First-principles data

compound & space group & system & theory & result \\
\hline
hexagonal Y6MnAs2 (10-10) & P-62m & film thickness 6.7 Å & PBEsol+DMFT & largest lasting moment of a d shell in the paramagnet 2.364 μB; largest instantaneous moment of a d shell 3.007 μB; mass enhancement of the quasiparticles 1.862 \\
tetragonal Hf7TiC8 & P4/mmm & neutral missing C atom (site 2 of 4), 32-site supercell & PBEsol+DMFT & largest lasting moment of a d shell in the paramagnet 0.000 μB; largest instantaneous moment of a d shell 1.477 μB \\
orthorhombic Mg2GaPN4 & Pmn2_1 & Cu on the Mg site, 12.5% Cu doping & PBEsol+DMFT & largest lasting moment of a d shell in the paramagnet 0.930 μB; largest instantaneous moment of a d shell 0.980 μB \\
Co5Pd & P-3m1 & - & PBEsol+DMFT & largest lasting moment of a d shell in the paramagnet 1.159 μB; largest instantaneous moment of a d shell 1.744 μB; mass enhancement of the quasiparticles 2.742 \\
monoclinic Mg2Ni3O8 & C2/m & Cl on the O site (next to 1 Mg and 2 Ni), site fraction 1/16 & PBEsol+DMFT & largest lasting moment of a d shell in the paramagnet 0.304 μB; largest instantaneous moment of a d shell 1.237 μB \\
Sc6RuP2 & P31m & neutral Ru-on-P antisite, 27-atom cell & PBEsol+DMFT & largest lasting moment of a d shell in the paramagnet 0.062 μB; largest instantaneous moment of a d shell 1.471 μB \\
trigonal Zr2TiSn2Se10 & P3m1 & Al on the Sn site (site 1 of 2), site fraction 1/6 & PBEsol+DMFT & largest lasting moment of a d shell in the paramagnet 0.047 μB; largest instantaneous moment of a d shell 1.447 μB \\
orthorhombic Fe5Al6 & Immm & - & PBEsol+DMFT & largest lasting moment of a d shell in the paramagnet 1.601 μB; largest instantaneous moment of a d shell 2.115 μB; mass enhancement of the quasiparticles 2.561 \\